Calculated properties

wurtzite AlN in P63mc, O on N's site next to Zr on Al's site, charge 0, spin 1, about Cs symmetry, nucleus: O with 3 Al at 1.82 to 1.97 Å and 1 Zr at 2.21 Å, part of the defect, 2.21 Å from the atom with the most spin by DD-PBE0 on HSE06 geometries (remark: the ground state is unsure) => isotropic hyperfine interaction with the oxygen-17 nucleus -17.3 MHz, anisotropic part b of the ¹⁷O hyperfine interaction (A∥ = a_iso + 2b) -3.79 MHz, electric quadrupole interaction constant eQV_zz/h of O-17 1.72 MHz, N↑ − N↓ in the atom's Voronoi cell 0.123 electrons
gas-phase ion-pair formation e⁻ + SiF(NMe2) → SiF⁻ + NMe2⁺ (rearranged) + e⁻ by B2GP-PLYP-D3(BJ)//ωB97X-D3(BJ) (remark: not checked against measurements) => thermochemical onset at 0 K 9.14 eV